Computed values

compound; space group; system; theory; remark; result
Pt2TeSe3; P2/m; -1% biaxial strain in the (001) plane; DFT-LDA; doubtful; near-Fermi-level density of states (DOS, window half-width ≈ 0.4 eV) 0.279 states/eV per atom
PbSiGe2; P3m1; +1.6% biaxial strain in the (0001) plane; DFT (PBEsol); -; "near-Fermi-level density of states (DOS, window half-width ≈ 0.4 eV) 0.167 states/eV per atom; elastic strain energy 4.590 meV atom⁻¹; half-trace of the in-plane stress tensor (compression negative) 1.692 GPa"
ordered Sn₀.₂₅Ge₁.₇₅C; P3m1, No. 156; -; DFT (PBEsol); -; near-Fermi-level density of states (DOS, window half-width ≈ 0.4 eV) 0.168 states/eV per atom
LaMg₂ intermetallic; P6₃/mmc, No. 194; -; PBEsol+D3(BJ)+U; -; near-Fermi-level density of states (DOS, window half-width ≈ 0.4 eV) 1.097 states/eV per atom
scandium phosphide Sc₃P₂; P4/m, No. 83; -0.5% biaxial strain in the (001) plane; DFT (PBE); -; "near-Fermi-level density of states (DOS, window half-width ≈ 0.4 eV) 0.838 states/eV per atom; elastic strain energy 0.662 meV atom⁻¹; half-trace of the in-plane stress tensor (compression negative) -0.997 GPa"
tantalum tin selenide TaSn₃Se₈; P2/m, No. 10; +0.5% biaxial strain in the (010) plane; DFT-LDA; -; near-Fermi-level density of states (DOS, window half-width ≈ 0.4 eV) 0.237 states/eV per atom
silver carbide AgC₁₂; P6/mmm, No. 191; -; DFT-LDA; -; near-Fermi-level density of states (DOS, window half-width ≈ 0.4 eV) 0.093 states/eV per atom
Si₅C₇; Amm2, No. 38; at 1.5 GPa; SCAN; -; near-Fermi-level density of states (DOS, window half-width ≈ 0.4 eV) 0.231 states/eV per atom